First-principles data

N vacancy with added 2 H near the interface of Si3N4 on Si(001), Si side of interface 1, d = 0.1 Å by HSE06 hybrid DFT (remark: one site in one model; shallow levels aren't counted) -> stable charge with the Fermi level at the VBM of Si 1 e, stable charge with the Fermi level at the CBM of Si 0.00 e
regular silicon-silicon bond with extra hydrogen close to the interface between SiO₂ and Si(001) (model 2), Si side of interface 1, d = 1.9 Å by TASK (remark: one site in one model; shallow levels aren't counted; the passivant doesn't stay bonded at the defect; the defect moves or rebonds away from this site; includes a wider rearrangement of the stack) -> stable charge with the Fermi level at the VBM of Si 1 e, stable charge with the Fermi level at the CBM of Si -1 e